Compound & System & Method & Remark & Result \\
\hline
amorphous InGaZnO4 of low density (4.75 g/cm³) & In atom (with a share of the trapped electrons; neighbours O at 2.14, 2.16, 2.18, 2.33 and 2.41 Å; nearest metal In at 2.97 Å; 2.78 Å from the defect) at interstitial H (charge -1; as a hydroxyl; nearest metals Zn at 2.5 Å, In at 2.8 Å, Ga at 2.9 Å, In at 2.9 Å and Ga at 3.5 Å) & r²SCAN & such values missed their lab check, which had only other elements; a learned potential made the glass; it may ionize in a larger cell; metals trap two of the electrons, and in HSE06 such forms are almost never as stable as charge +1; includes a lasting rearrangement of the glass & C_Q (e²qQ/h) of ¹¹⁵In 216 MHz; η (EFG) 0.32 \\
amorphous In-Ga-Zn-O (In:Ga:Zn = 1:4:1) & O atom (bonded to 2 In and 1 Ga; 2.71 Å from the defect) at an O vacancy (charge +2; the missing O was bonded to 2 In and 1 Ga; nearest metals Ga at 2.2 Å, In at 2.5 Å, In at 2.6 Å, Ga at 3.1 Å and In at 3.4 Å) & LAK on r2SCAN geometries & such values missed their lab check; a learned potential made the glass & ¹⁷O QCC (C_Q) 4.60 MHz \\
a free-standing (110) film of 16 cation layers cut from rock salt (Fm-3m) MgO & bare & r2SCAN+rVV10 & not checked against measurements; the k-mesh can miss a band edge & EA (bulk band edge, mean of both faces) 0.08 eV \\
loss of H⁺ from [Ru(C5H7O2)(H2O)4]²⁺ to form [Ru(C5H7O2)(OH)(H2O)3]⁺ in aqueous solution & ligand, in any protonation state: acetylacetonate & r2SCAN-D4/SMD//B3LYP-D4 with no outer waters and a literature proton hydration energy & the same calculation in ωB97M-V/SMD missed its lab check; the method's mean absolute error on like measurements is 4.0 log units & pK_a at 25 °C 1.0 \\